formula  space group  functional  result  measured
CrMgO12P3Ti  R3c, rhombohedral  r²SCAN+U  calculated density 3.17 g/cm³; energy relative to competing phases 4 meV atom⁻¹  -
Co3FeLa4O12  P-1, triclinic  r2SCAN  calculated density 7.21 g/cm³; energy relative to competing phases -1 meV atom⁻¹; cohesive energy per atom 6.06 eV per atom  -
CaMg4Zn2  Cmmm, orthorhombic  r2SCAN  calculated density 2.84 g/cm³; energy relative to competing phases 15 meV atom⁻¹; cohesive energy per atom 1.82 eV per atom; density of states at the Fermi level 0.44 per eV per atom  -
Ca3CoFe12Ti16O48  P1  r²SCAN+U  calculated density 4.73 g/cm³; energy relative to competing phases 45 meV atom⁻¹  -
Y4Ag3In  R-3m  r2SCAN  calculated density 6.70 g/cm³; energy relative to competing phases 7 meV atom⁻¹; cohesive energy per atom 3.85 eV per atom; density of states at the Fermi level 0.72 per eV per atom  -
alpha-Si4Zr5  -  PBEsol  calculated density 5.81 g/cm³; energy relative to competing phases 6 meV atom⁻¹; density of states at the Fermi level 0.55 per eV per atom  density = 5.682 g/cm³ (X-ray)
samarium(III) selenite (Sm2(SeO3)3)  P-1, triclinic  r²SCAN+D4  calculated density 5.46 g/cm³; energy relative to competing phases -28 meV atom⁻¹  -
Fe8Al  I4/mmm  r2SCAN  calculated density 7.34 g/cm³; energy relative to competing phases 28 meV atom⁻¹; cohesive energy per atom 4.61 eV per atom; density of states at the Fermi level 0.62 per eV per atom  -
TiNb2C2  C2/c  r²SCAN+rVV10  calculated density 6.69 g/cm³; energy relative to competing phases 56 meV atom⁻¹; cohesive energy per atom 7.49 eV per atom; density of states at the Fermi level 0.66 per eV per atom  -
C5TaZr4  I4/mmm, tetragonal  r2SCAN  calculated density 7.97 g/cm³; energy relative to competing phases 24 meV atom⁻¹; cohesive energy per atom 7.83 eV per atom; density of states at the Fermi level 0.20 per eV per atom  -
Zr5RuSb3  P63/mcm  PBEsol  calculated density 8.24 g/cm³; energy relative to competing phases 75 meV atom⁻¹; density of states at the Fermi level 1.02 per eV per atom  -
KO2Sn  P-1, triclinic  r²SCAN+rVV10  calculated density 4.64 g/cm³; energy relative to competing phases 28 meV atom⁻¹; cohesive energy per atom 4.29 eV per atom  -
MgB2O4  Pbcn  r2SCAN  calculated density 2.69 g/cm³; energy relative to competing phases 69 meV atom⁻¹; cohesive energy per atom 6.33 eV per atom  -
CoIn24O72Si23  P312, trigonal  r2SCAN  calculated density 4.77 g/cm³; energy relative to competing phases 99 meV atom⁻¹; cohesive energy per atom 5.44 eV per atom  -
Ag2MgS4Si  Pc, monoclinic  r²SCAN+rVV10  calculated density 3.84 g/cm³; energy relative to competing phases 16 meV atom⁻¹; cohesive energy per atom 3.94 eV per atom  -
LiCo4O8  R-3m  r2SCAN  calculated density 4.74 g/cm³; energy relative to competing phases 67 meV atom⁻¹; cohesive energy per atom 4.59 eV per atom  -